r²SCAN gives the (10-11) facet of ZrSn2O6 in P-31m an ionization potential of 7.23 eV.